Relaxed structures from a DFT study of Y on Ga's site at the threading edge (a-type) dislocation in GaN (P63mc)

They can include metastable forms and reference structures, such as a clean host or a free molecule. Learned potentials proposed many of the starting structures, and made any amorphous part.

The defect in the dipole's cell (Ga339N340Y), relaxed in r2SCAN:
680
Lattice="27.1054 0 -0.0001 1.511 27.6512 -0.0001 0 0 10.3674" pbc="T T T"
Ga 12.817 1.772 -0.001
Ga 9.426 1.948 -0.001
Ga 4.126 4.741 0
Ga 7.867 4.754 0.001
Ga 17.973 9.805 0.002
Ga 21.074 9.774 0.002
Ga 14.909 9.938 0.001
Ga 24.165 9.856 0.002
Ga 11.894 10.124 0.001
Ga 27.194 10.053 0.001
Ga 19.517 12.542 0.003
Ga 22.578 12.568 0.003
Ga 16.492 12.687 0.002
Ga 25.585 12.772 0
Ga 13.496 12.887 0.001
Ga 10.523 13.118 0.001
Ga 4.449 13.267 -0.001
Ga 7.511 13.284 0
Ga 21.036 15.256 0.001
Ga 18.046 15.415 0.002
Ga 24.014 15.475 0
Ga 15.069 15.651 0.002
Ga 26.977 15.772 0
Ga 12.072 15.855 0.003
Ga 2.892 15.974 0.002
Ga 9.041 16.01 0.003
Ga 5.965 16.054 0.002
Ga 19.644 18.08 -0.001
Ga 22.411 18.122 0.002
Ga 16.713 18.397 0.007
Ga 25.327 18.481 0.003
Ga 13.686 18.594 0.005
Ga 1.27 18.684 0.003
Ga 10.614 18.741 0.004
Ga 4.374 18.795 0.002
Ga 7.501 18.813 0.003
Ga 23.226 21.136 0
Ga 15.544 21.274 0.005
Ga 12.321 21.442 0
Ga 9.108 21.539 0.001
Ga 5.89 21.557 0
Ga 24.599 23.928 -0.001
Ga 14.116 24.074 0.003
Ga 10.796 24.226 -0.001
Ga 7.504 24.286 -0.001
Ga 19.354 26.48 0.001
Ga 15.929 26.67 0.003
Ga 26.165 26.681 -0.001
Ga 12.547 26.84 0.001
Ga 2.455 26.851 -0.001
Ga 9.174 26.994 -0.001
N 17.976 9.812 1.947
N 21.077 9.78 1.946
N 14.905 9.947 1.948
N 24.17 9.864 1.945
N 11.876 10.137 1.946
N 27.211 10.063 1.943
N 3.035 10.381 1.924
N 8.941 10.416 1.925
N 5.988 10.651 1.901
N 19.524 12.558 1.938
N 22.571 12.584 1.937
N 16.499 12.695 1.943
N 25.577 12.785 1.94
N 13.502 12.902 1.946
N 1.433 13.072 1.937
N 10.529 13.129 1.94
N 4.436 13.294 1.93
N 7.523 13.312 1.931
N 21.036 15.289 1.922
N 18.04 15.416 1.934
N 24.014 15.487 1.933
N 15.068 15.66 1.945
N 26.97 15.787 1.94
N 12.078 15.87 1.945
N 2.883 15.991 1.94
N 9.051 16.027 1.942
N 5.965 16.067 1.94
N 19.573 18.077 1.913
N 22.472 18.158 1.917
N 16.656 18.387 1.943
N 25.364 18.501 1.937
N 13.665 18.607 1.947
N 1.284 18.695 1.943
N 4.38 18.801 1.945
N 7.503 18.819 1.947
N 10.61 18.751 1.947
N 18.474 20.979 1.876
N 23.476 21.184 1.932
N 26.591 21.344 1.947
N 21.364 23.767 1.911
N 17.319 23.94 1.925
N 19.528 1.527 1.964
N 16.199 1.576 1.966
N 22.885 1.603 1.962
N 26.268 1.743 1.962
N 12.811 1.755 1.964
N 2.569 1.92 1.966
N 9.419 1.929 1.967
N 5.997 2.093 1.973
N 17.885 4.276 1.959
N 21.169 4.266 1.959
N 14.591 4.365 1.962
N 24.485 4.35 1.959
N 0.74 4.507 1.962
N 11.241 4.537 1.964
N 4.173 4.714 1.972
N 7.819 4.728 1.973
N 19.525 7.009 1.954
N 22.736 7.034 1.954
N 16.324 7.07 1.955
N 13.122 7.206 1.956
N 25.96 7.155 1.954
N 2.096 7.369 1.952
N 9.891 7.411 1.954
N 5.212 7.799 1.951
N 6.78 7.808 1.952
N 15.444 21.286 1.955
N 12.288 21.444 1.953
N 2.683 21.485 1.951
N 9.101 21.537 1.953
N 5.895 21.552 1.953
N 24.655 23.927 1.961
N 14.078 24.067 1.962
N 27.99 24.093 1.957
N 4.208 24.229 1.959
N 10.786 24.214 1.96
N 7.502 24.272 1.96
N 19.367 26.412 1.977
N 22.786 26.525 1.965
N 15.91 26.666 1.966
N 26.177 26.662 1.962
N 2.459 26.826 1.962
N 12.541 26.822 1.964
N 5.836 26.975 1.965
N 9.176 26.973 1.966
Y 19.278 22.947 2.443
Ga 19.867 19.889 2.5
Ga 22.117 19.995 2.498
Ga 17.858 0.652 2.588
Ga 21.226 0.713 2.593
Ga 14.462 0.842 2.595
Ga 24.608 0.845 2.592
Ga 0.901 1.011 2.593
Ga 11.08 1.008 2.594
Ga 4.313 1.177 2.591
Ga 7.68 1.176 2.591
Ga 16.224 3.43 2.591
Ga 19.523 3.379 2.591
Ga 22.845 3.443 2.592
Ga 12.879 3.592 2.593
Ga 26.197 3.579 2.592
Ga 2.49 3.759 2.596
Ga 9.498 3.771 2.597
Ga 5.997 3.971 2.597
Ga 17.91 6.12 2.593
Ga 21.137 6.109 2.592
Ga 14.688 6.211 2.592
Ga 24.38 6.188 2.592
Ga 0.534 6.342 2.591
Ga 11.448 6.377 2.592
Ga 3.82 6.537 2.592
Ga 8.174 6.554 2.594
Ga 19.52 8.847 2.595
Ga 16.402 8.911 2.596
Ga 22.65 8.872 2.595
Ga 25.759 8.989 2.596
Ga 13.323 9.05 2.596
Ga 1.7 9.194 2.597
Ga 10.289 9.242 2.597
Ga 4.61 9.556 2.59
Ga 7.376 9.569 2.59
Ga 17.977 11.644 2.595
Ga 21.056 11.608 2.594
Ga 24.13 11.694 2.595
Ga 14.941 11.79 2.595
Ga 27.148 11.905 2.592
Ga 11.94 11.988 2.594
Ga 3.004 12.201 2.592
Ga 8.968 12.236 2.593
Ga 5.985 12.406 2.592
Ga 19.509 14.374 2.593
Ga 22.574 14.399 2.592
Ga 16.491 14.526 2.593
Ga 25.575 14.617 2.591
Ga 13.51 14.748 2.594
Ga 1.434 14.901 2.592
Ga 10.52 14.961 2.594
Ga 4.442 15.098 2.594
Ga 7.501 15.116 2.595
Ga 21.043 17.082 2.581
Ga 18.045 17.231 2.59
Ga 24.002 17.308 2.586
Ga 15.099 17.499 2.595
Ga 26.934 17.621 2.592
Ga 12.097 17.707 2.594
Ga 2.859 17.812 2.593
Ga 9.042 17.85 2.594
Ga 5.947 17.888 2.593
Ga 16.907 20.201 2.593
Ga 25.088 20.316 2.583
Ga 13.822 20.439 2.589
Ga 1.123 20.517 2.586
Ga 4.308 20.627 2.589
Ga 7.496 20.647 2.591
Ga 10.673 20.581 2.59
Ga 23.029 22.979 2.583
Ga 15.689 23.118 2.587
Ga 26.368 23.164 2.586
Ga 2.58 23.314 2.587
Ga 12.399 23.276 2.59
Ga 5.866 23.385 2.589
Ga 9.132 23.371 2.59
Ga 21.15 25.596 2.586
Ga 17.542 25.729 2.592
Ga 24.523 25.756 2.587
Ga 14.186 25.898 2.59
Ga 27.909 25.923 2.589
Ga 4.177 26.068 2.59
Ga 7.506 26.114 2.59
Ga 10.828 26.054 2.591
N 17.915 6.124 4.546
N 21.131 6.115 4.545
N 14.712 6.212 4.545
N 24.353 6.19 4.544
N 0.451 6.331 4.54
N 11.534 6.362 4.542
N 3.562 6.494 4.521
N 8.437 6.51 4.522
N 19.517 8.842 4.539
N 16.403 8.901 4.539
N 22.644 8.866 4.538
N 13.34 9.036 4.538
N 25.742 8.976 4.536
N 1.661 9.173 4.532
N 10.331 9.219 4.534
N 4.537 9.54 4.502
N 7.451 9.554 4.503
N 17.967 11.628 4.534
N 21.055 11.595 4.533
N 24.138 11.678 4.532
N 14.935 11.775 4.537
N 27.154 11.888 4.533
N 11.937 11.97 4.537
N 3 12.195 4.523
N 8.974 12.23 4.525
N 5.986 12.37 4.512
N 19.497 14.348 4.524
N 22.586 14.373 4.523
N 16.487 14.519 4.533
N 25.585 14.604 4.529
N 13.508 14.735 4.538
N 1.44 14.891 4.531
N 10.515 14.95 4.534
N 4.449 15.082 4.528
N 7.494 15.1 4.529
N 21.036 17.015 4.497
N 18.075 17.237 4.519
N 23.985 17.298 4.515
N 15.132 17.503 4.54
N 26.919 17.613 4.534
N 12.107 17.698 4.54
N 2.854 17.805 4.536
N 9.04 17.842 4.538
N 5.944 17.882 4.537
N 20.228 19.855 4.549
N 21.801 19.88 4.537
N 24.942 20.308 4.54
N 13.884 20.44 4.548
N 28.183 20.52 4.544
N 4.294 20.632 4.545
N 10.69 20.583 4.547
N 7.496 20.651 4.545
N 17.854 0.691 4.555
N 21.212 0.712 4.56
N 14.471 0.851 4.559
N 24.6 0.864 4.555
N 0.897 1.037 4.556
N 11.084 1.028 4.558
N 4.317 1.208 4.561
N 7.676 1.206 4.562
N 16.222 3.449 4.553
N 19.524 3.395 4.552
N 22.838 3.453 4.552
N 12.89 3.602 4.554
N 26.186 3.595 4.552
N 2.475 3.772 4.56
N 9.513 3.781 4.561
N 5.998 4.03 4.573
N 17.112 20.239 4.556
N 22.898 22.968 4.568
N 15.768 23.124 4.565
N 26.323 23.173 4.554
N 2.567 23.33 4.551
N 12.425 23.287 4.555
N 5.864 23.399 4.55
N 9.138 23.383 4.552
N 21.059 25.583 4.568
N 17.6 25.733 4.564
N 24.493 25.766 4.555
N 14.201 25.917 4.556
N 27.899 25.945 4.554
N 4.177 26.094 4.555
N 7.506 26.134 4.555
N 10.83 26.076 4.557
N 19.221 22.943 4.698
Ga 4.884 7.717 5.087
Ga 7.11 7.729 5.088
Ga 16.193 1.607 5.182
Ga 19.528 1.552 5.181
Ga 22.876 1.615 5.183
Ga 12.818 1.769 5.185
Ga 26.261 1.765 5.183
Ga 2.563 1.942 5.183
Ga 9.426 1.947 5.184
Ga 5.998 2.125 5.18
Ga 17.885 4.29 5.181
Ga 21.167 4.283 5.181
Ga 14.595 4.38 5.18
Ga 24.474 4.364 5.18
Ga 0.718 4.518 5.178
Ga 11.263 4.544 5.178
Ga 4.126 4.74 5.184
Ga 7.868 4.753 5.185
Ga 19.524 7.013 5.182
Ga 22.722 7.039 5.181
Ga 16.335 7.072 5.182
Ga 13.168 7.205 5.179
Ga 25.914 7.154 5.18
Ga 1.948 7.36 5.18
Ga 10.042 7.399 5.181
Ga 17.973 9.805 5.186
Ga 21.074 9.774 5.186
Ga 14.909 9.938 5.185
Ga 24.165 9.856 5.186
Ga 11.894 10.125 5.185
Ga 27.194 10.053 5.185
Ga 3.012 10.379 5.179
Ga 8.967 10.413 5.18
Ga 5.989 10.575 5.168
Ga 19.517 12.543 5.187
Ga 22.577 12.569 5.187
Ga 16.493 12.687 5.186
Ga 25.585 12.773 5.184
Ga 13.496 12.888 5.186
Ga 1.441 13.062 5.183
Ga 10.523 13.119 5.185
Ga 4.449 13.267 5.183
Ga 7.511 13.284 5.184
Ga 21.035 15.258 5.186
Ga 18.046 15.416 5.186
Ga 24.014 15.475 5.183
Ga 15.07 15.653 5.187
Ga 26.976 15.772 5.184
Ga 12.073 15.856 5.187
Ga 2.892 15.974 5.186
Ga 9.041 16.01 5.187
Ga 5.965 16.054 5.186
Ga 19.639 18.086 5.185
Ga 22.409 18.123 5.18
Ga 16.72 18.403 5.191
Ga 25.325 18.482 5.187
Ga 13.689 18.596 5.189
Ga 1.269 18.684 5.186
Ga 10.615 18.741 5.188
Ga 4.374 18.795 5.186
Ga 7.501 18.813 5.187
Ga 18.836 21.11 5.226
Ga 23.219 21.141 5.176
Ga 15.556 21.279 5.181
Ga 26.507 21.335 5.18
Ga 12.325 21.442 5.185
Ga 2.657 21.489 5.182
Ga 9.11 21.539 5.185
Ga 5.89 21.557 5.184
Ga 21.056 23.705 5.234
Ga 17.522 23.889 5.222
Ga 24.575 23.924 5.186
Ga 14.131 24.074 5.185
Ga 27.966 24.106 5.183
Ga 4.204 24.246 5.183
Ga 10.8 24.226 5.184
Ga 7.505 24.285 5.183
Ga 19.353 26.486 5.175
Ga 22.748 26.507 5.183
Ga 15.933 26.66 5.186
Ga 26.16 26.677 5.184
Ga 2.454 26.85 5.183
Ga 12.549 26.838 5.185
Ga 5.839 26.997 5.182
Ga 9.175 26.993 5.183
N 19.527 1.53 7.147
N 16.197 1.582 7.149
N 22.873 1.586 7.147
N 12.817 1.746 7.149
N 26.263 1.737 7.147
N 2.567 1.918 7.15
N 17.885 4.276 7.143
N 21.169 4.266 7.143
N 24.481 4.344 7.144
N 14.59 4.367 7.145
N 0.738 4.504 7.146
N 11.243 4.534 7.148
N 19.525 7.009 7.138
N 22.736 7.034 7.137
N 16.324 7.07 7.139
N 13.122 7.207 7.14
N 25.959 7.152 7.138
N 2.095 7.368 7.136
N 9.892 7.41 7.137
N 5.212 7.799 7.135
N 6.78 7.807 7.136
N 17.976 9.813 7.131
N 21.077 9.78 7.13
N 14.905 9.949 7.132
N 24.17 9.863 7.129
N 11.877 10.139 7.13
N 27.211 10.061 7.127
N 3.035 10.38 7.108
N 8.942 10.416 7.109
N 5.988 10.651 7.085
N 19.523 12.559 7.122
N 22.571 12.585 7.121
N 16.5 12.699 7.127
N 25.578 12.782 7.123
N 13.505 12.907 7.13
N 1.434 13.071 7.121
N 10.53 13.131 7.123
N 4.436 13.294 7.114
N 7.524 13.313 7.114
N 21.033 15.294 7.106
N 18.041 15.423 7.118
N 24.017 15.48 7.116
N 15.075 15.673 7.13
N 26.971 15.786 7.124
N 12.081 15.873 7.128
N 2.883 15.991 7.123
N 9.053 16.028 7.125
N 5.966 16.068 7.124
N 19.565 18.101 7.097
N 22.481 18.136 7.093
N 16.68 18.424 7.125
N 25.363 18.5 7.122
N 13.673 18.613 7.13
N 1.284 18.696 7.126
N 4.38 18.801 7.129
N 7.505 18.819 7.13
N 10.614 18.753 7.131
N 23.471 21.172 7.105
N 15.47 21.292 7.129
N 26.586 21.343 7.13
N 12.302 21.444 7.137
N 2.681 21.485 7.134
N 9.106 21.536 7.137
N 5.896 21.552 7.136
N 24.589 23.911 7.147
N 14.12 24.062 7.145
N 27.973 24.089 7.142
N 4.205 24.228 7.143
N 10.799 24.212 7.145
N 7.505 24.271 7.144
N 19.356 26.456 7.148
N 15.934 26.637 7.149
N 26.16 26.649 7.147
N 2.454 26.822 7.146
N 12.55 26.815 7.148
N 5.835 26.973 7.149
N 9.179 26.971 7.15
N 9.422 1.926 7.151
N 5.997 2.091 7.157
N 4.172 4.713 7.155
N 7.819 4.727 7.157
N 18.571 21.144 7.16
N 21.061 23.647 7.206
N 17.499 23.881 7.191
N 22.739 26.473 7.15
Ga 19.908 19.922 7.688
Ga 22.136 19.963 7.674
Ga 17.856 0.668 7.775
Ga 21.208 0.684 7.771
Ga 14.471 0.827 7.775
Ga 24.601 0.835 7.774
Ga 0.898 1.008 7.776
Ga 11.083 1.004 7.777
Ga 4.313 1.176 7.774
Ga 7.681 1.175 7.774
Ga 16.221 3.433 7.775
Ga 19.525 3.38 7.775
Ga 22.84 3.433 7.774
Ga 12.882 3.587 7.776
Ga 26.195 3.575 7.775
Ga 2.489 3.758 7.78
Ga 9.499 3.769 7.78
Ga 5.998 3.97 7.781
Ga 17.91 6.12 7.776
Ga 21.138 6.109 7.776
Ga 14.688 6.212 7.776
Ga 24.378 6.184 7.775
Ga 0.533 6.34 7.774
Ga 11.449 6.375 7.775
Ga 3.82 6.536 7.776
Ga 8.175 6.553 7.777
Ga 19.52 8.847 7.779
Ga 16.402 8.912 7.78
Ga 22.65 8.872 7.779
Ga 25.758 8.988 7.779
Ga 13.323 9.051 7.78
Ga 1.7 9.193 7.78
Ga 10.289 9.243 7.781
Ga 4.61 9.555 7.774
Ga 7.377 9.569 7.773
Ga 17.977 11.645 7.779
Ga 21.056 11.609 7.778
Ga 24.13 11.695 7.778
Ga 14.942 11.792 7.779
Ga 27.149 11.903 7.776
Ga 11.942 11.99 7.777
Ga 3.005 12.2 7.776
Ga 8.969 12.237 7.777
Ga 5.985 12.406 7.776
Ga 19.509 14.376 7.776
Ga 22.572 14.401 7.775
Ga 16.493 14.531 7.777
Ga 25.578 14.613 7.774
Ga 13.516 14.755 7.777
Ga 1.434 14.901 7.775
Ga 10.523 14.963 7.777
Ga 4.443 15.098 7.778
Ga 7.502 15.117 7.778
Ga 21.035 17.09 7.76
Ga 18.049 17.24 7.774
Ga 24.008 17.298 7.771
Ga 15.116 17.519 7.776
Ga 26.935 17.621 7.775
Ga 12.104 17.71 7.777
Ga 2.859 17.813 7.777
Ga 5.948 17.888 7.777
Ga 9.045 17.851 7.777
Ga 16.952 20.247 7.767
Ga 25.086 20.315 7.768
Ga 13.84 20.445 7.771
Ga 1.121 20.519 7.77
Ga 4.307 20.628 7.773
Ga 7.499 20.648 7.774
Ga 10.68 20.583 7.774
Ga 19.155 22.911 7.821
Ga 22.948 22.936 7.761
Ga 15.736 23.109 7.767
Ga 26.341 23.16 7.764
Ga 2.573 23.313 7.77
Ga 12.42 23.275 7.771
Ga 5.866 23.385 7.773
Ga 9.138 23.37 7.773
Ga 21.052 25.563 7.766
Ga 17.595 25.725 7.776
Ga 24.496 25.741 7.772
Ga 14.199 25.894 7.776
Ga 27.901 25.919 7.773
Ga 4.175 26.067 7.773
Ga 7.507 26.113 7.774
Ga 10.833 26.053 7.774
N 17.854 0.689 9.746
N 21.216 0.72 9.736
N 14.469 0.856 9.738
N 24.601 0.866 9.737
N 0.897 1.037 9.74
N 11.084 1.029 9.741
N 4.317 1.209 9.745
N 7.676 1.206 9.745
N 16.222 3.449 9.737
N 19.525 3.396 9.736
N 22.839 3.456 9.734
N 12.889 3.604 9.737
N 26.186 3.596 9.735
N 2.476 3.772 9.743
N 9.513 3.781 9.745
N 17.915 6.124 9.729
N 21.131 6.116 9.729
N 14.712 6.212 9.729
N 24.354 6.191 9.727
N 0.451 6.332 9.724
N 11.534 6.363 9.725
N 3.562 6.494 9.705
N 8.437 6.51 9.706
N 19.517 8.842 9.723
N 16.403 8.902 9.723
N 22.644 8.866 9.722
N 13.34 9.036 9.722
N 25.742 8.976 9.719
N 1.661 9.173 9.715
N 10.33 9.219 9.717
N 4.537 9.54 9.686
N 7.451 9.554 9.686
N 17.967 11.628 9.718
N 21.055 11.595 9.717
N 24.139 11.678 9.716
N 14.935 11.775 9.72
N 27.154 11.888 9.717
N 11.937 11.969 9.72
N 3.001 12.195 9.707
N 8.974 12.23 9.708
N 5.986 12.37 9.696
N 19.497 14.347 9.708
N 22.587 14.372 9.706
N 16.487 14.518 9.716
N 25.585 14.603 9.713
N 13.506 14.734 9.721
N 1.441 14.891 9.714
N 10.514 14.95 9.718
N 4.449 15.081 9.712
N 7.494 15.099 9.713
N 21.041 17.012 9.678
N 18.076 17.238 9.703
N 23.986 17.297 9.701
N 15.13 17.5 9.72
N 26.92 17.613 9.717
N 12.105 17.697 9.723
N 2.854 17.805 9.719
N 9.04 17.841 9.722
N 5.944 17.882 9.72
N 20.239 19.843 9.725
N 21.812 19.878 9.727
N 17.081 20.227 9.713
N 24.944 20.308 9.726
N 13.879 20.438 9.731
N 28.184 20.52 9.728
N 4.294 20.632 9.728
N 10.688 20.582 9.73
N 7.496 20.651 9.728
N 22.935 22.958 9.719
N 15.738 23.112 9.728
N 26.33 23.173 9.731
N 2.569 23.33 9.733
N 12.419 23.287 9.735
N 5.864 23.399 9.733
N 9.137 23.383 9.734
N 21.066 25.613 9.735
N 17.598 25.754 9.739
N 24.496 25.768 9.739
N 14.2 25.917 9.742
N 27.9 25.946 9.737
N 4.178 26.094 9.739
N 7.506 26.135 9.738
N 10.829 26.077 9.74
N 5.998 4.03 9.757
N 19.207 22.937 9.842
Ga 4.884 7.717 10.27
Ga 7.11 7.729 10.271
Ga 18.794 21.053 10.34
Ga 21.192 23.753 10.342
Ga 16.193 1.606 10.366
Ga 19.529 1.553 10.365
Ga 22.879 1.621 10.365
Ga 26.262 1.766 10.366
Ga 2.563 1.942 10.366
Ga 5.998 2.125 10.364
Ga 17.885 4.29 10.365
Ga 21.167 4.283 10.365
Ga 14.595 4.381 10.364
Ga 24.475 4.365 10.363
Ga 0.719 4.519 10.361
Ga 11.263 4.545 10.361
Ga 19.524 7.013 10.366
Ga 22.722 7.04 10.365
Ga 16.335 7.072 10.365
Ga 13.168 7.205 10.363
Ga 25.915 7.155 10.363
Ga 1.948 7.36 10.363
Ga 10.042 7.399 10.364
Ga 3.012 10.38 10.363
Ga 8.967 10.413 10.364
Ga 5.989 10.575 10.352
Ga 1.441 13.062 10.366
Ga 26.511 21.336 10.365
Ga 2.658 21.489 10.366
Ga 17.444 23.914 10.355
Ga 27.971 24.107 10.365
Ga 4.205 24.246 10.366
Ga 22.758 26.525 10.363
Ga 5.839 26.998 10.366
